Simulation summary

| Crystal | Case | Theory | Remark | Result |
|---|---|---|---|---|
| Sn substituting for Ti at the (131) twin boundary in C54 TiSi2 | one solute atom per 0.73 nm², with a the shortest axis and c the longest | DFT (r2SCAN) | not checked against measurements | segregation energy from a substitutional site in bulk TiSi2 (negative if bound) (most stable site) -0.48 eV |
| Ru replacing Ti at the coherent interface between C54-TiSi2(001) and O-terminated α-quartz SiO2(0001) | substituting on the most compressed Ti site, one solute atom per 0.59 nm², matched at 1:1 surface cells, rotated by 0.1°, SiO2 strained by -2.9% and -3.4%, with a the shortest axis and c the longest | DFT (r2SCAN) | not checked against measurements; an idealized interface, with no sites tried inside the SiO2 | segregation energy from a substitutional site in bulk TiSi2 (negative if bound) 1.77 eV |